Task: estimate the r2SCAN+U result for Bi2Cu(SeO3)4 (P21/c).
Answer: Cu-site μ_spin magnitude (incl. SOC) 0.71 μB and total ms (with SOC) 1.00 μB per formula unit

Q: What does r2SCAN shifted to the HSE06 gap give for OsGd₂LiO₆ (P2₁/c, #14)?
A: The calculated energy difference ΔE (absorption onset minus band gap) is 0.05 eV, the direct-transition absorption onset at α = 10 × 10⁴ cm⁻¹ is 2.88 eV, the α_direct at λ = 589 nm is 0.00 per μm and the limiting efficiency of a 0.5-micrometre-thick solar cell based on the direct absorption spectrum is 8.5 %.

Q: What does r2SCAN meta-GGA give for Y4ScAl2 (R-3m)?
A: The Fermi-level density of states is 1.01 per eV per atom.

Q: What does r2SCAN meta-GGA give for Al₂PdCa (Cmcm, #63)?
A: The Ca 3d projected DOS at the Fermi level (states/eV per Ca atom) is 0.33, the Pd 4d projected DOS at the Fermi level (states/eV per Pd atom) is 0.13 and the Al 3p projected DOS at the Fermi level (states/eV per Al atom) is 0.42.

Task: estimate the r2SCAN+U result for Co₂HAsO₆ (P1, #1).
Answer: m*_DOS (electrons) 14 m0, 300 K effective density of conduction-band states NC 1.3e+21 cm^-3, CB1–CB2 separation within the CBM spin channel 0.39 eV, mh* 10 m0, mh* (DOS) 13 m0 and effective density of states in the valence band at 300 K 1.1e+21 cm^-3

Q: What does r2SCAN meta-GGA give for IrSr₂ (C2/m, #12)?
A: The real relative permittivity (n² − k²) at 633 nm is 1.6 and the imaginary part of the dielectric function at 633 nm is 11.

Q: What does r2SCAN shifted to the HSE06 gap give for CaTlF₅ (C2/c, #15)?
A: The direct-transition absorption onset at α = 1 × 10⁴ cm⁻¹ is 5.72 eV, the calculated energy difference ΔE (absorption onset minus band gap) is 0.40 eV, the direct-transition absorption onset at α = 10 × 10⁴ cm⁻¹ is 6.07 eV, the α_direct at λ = 589 nm is 0.00 per μm and the limiting efficiency of a 0.5-micrometre-thick solar cell based on the direct absorption spectrum is 0.0 %.

Task: estimate the r2SCAN meta-GGA result for Ni2Rh (Cmcm).
Answer: net magnetic moment μ 0.9 μ_B/atom